Q: What does r2SCAN give for an O atom (bonded to 1 In, 1 Ga and 1 Zn at 1.88 to 2.11 Å) in amorphous In-Ga-Zn oxide (In:Ga:Zn = 4:2:3) (defect-free, quenched sample 3) (remark: such values missed their lab check; a learned potential made the glass; the sign means little, as η is near 1)?
A: The ¹⁷O quadrupole coupling constant (C_Q) is 4.07 MHz and the EFG tensor asymmetry is 0.96.

Task: estimate the LAK on r2SCAN geometries result for an O atom (bonded to 4 In; 3.32 Å from the defect) at interstitial H (charge -1; as a hydroxyl; nearest metals In at 2.7 Å, In at 2.7 Å, In at 3.0 Å, In at 3.3 Å and In at 3.5 Å) in a-InGaZnO (In:Ga:Zn = 3:1:1) (remark: such values missed their lab check; a learned potential made the glass; it may ionize in a larger cell; metals trap two of the electrons, and in HSE06 such forms are almost never as stable as charge +1).
Answer: ¹⁷O quadrupole coupling constant (C_Q) 3.04 MHz

Q: What does r2SCAN give for an O atom (bonded to 2 In and 1 Zn; 2.92 Å from the defect) at interstitial H (charge +1; as a hydroxyl; nearest metals In at 2.7 Å, Zn at 2.8 Å, In at 2.8 Å, In at 3.1 Å and In at 3.1 Å) in amorphous InGaZnO4 (cooled at 270 K/ps) (remark: such values missed their lab check; a learned potential made the glass; includes a lasting rearrangement of the glass)?
A: The ¹⁷O quadrupole coupling constant (C_Q) is -5.09 MHz and the EFG tensor asymmetry is 0.67.

Q: What does LAK on r2SCAN geometries give for an O atom (bonded to 2 Ga and 2 Zn; 2.82 Å from the defect) at interstitial H (charge +1; as a hydroxyl; nearest metals Zn at 2.2 Å, Ga at 2.4 Å, Zn at 2.4 Å, In at 2.6 Å and In at 2.8 Å) in a-InGaZnO (In:Ga:Zn = 2:1:1) (remark: such values missed their lab check; a learned potential made the glass; the sign means little, as η is near 1)?
A: The ¹⁷O quadrupole coupling constant (C_Q) is 2.20 MHz.

Task: estimate the r2SCAN result for an O atom (bonded to 3 In and 1 Ga; 2.78 Å from the defect) at an O vacancy holding one H (charge +1; as H on metal; the missing O was bonded to 1 In and 2 Ga; nearest metals Ga at 2.1 Å, Ga at 2.5 Å, In at 3.1 Å, Ga at 3.2 Å and Ga at 3.6 Å) in a-InGaO (In:Ga = 2:1) (remark: such values missed their lab check; a learned potential made the glass).
Answer: ¹⁷O quadrupole coupling constant (C_Q) 2.62 MHz and EFG tensor asymmetry 0.59

Q: What does r2SCAN give for an O atom (bonded to 1 In, 2 Ga and 1 Zn at 1.96 to 2.17 Å) in amorphous In-Ga-Zn oxide (In:Ga:Zn = 1:2:1) (defect-free, quenched sample 1) (remark: such values missed their lab check; a learned potential made the glass)?
A: The ¹⁷O quadrupole coupling constant (C_Q) is 1.73 MHz and the EFG tensor asymmetry is 0.18.

Task: estimate the r2SCAN with semicore states result for an O atom (bonded to 4 In at 2.04 to 2.56 Å) in a-InGaZnO (In:Ga:Zn = 10:1:1) (pristine structure from quench run 4) (remark: such values missed their lab check; a learned potential made the glass).
Answer: ¹⁷O quadrupole coupling constant (C_Q) 3.98 MHz

Task: estimate the HSE06 on r2SCAN geometries result for an O atom (bonded to 1 In and 2 Ga; 2.82 Å from the defect) at an O vacancy (charge +2; the missing O was bonded to 1 In and 2 Ga; nearest metals In at 2.1 Å, Ga at 2.3 Å, Ga at 2.5 Å, Ga at 2.6 Å and Ga at 3.5 Å) in a-InGaZnO (In:Ga:Zn = 2:3:1) (remark: such values missed their lab check; a learned potential made the glass; the sign means little, as η is near 1).
Answer: ¹⁷O quadrupole coupling constant (C_Q) 5.70 MHz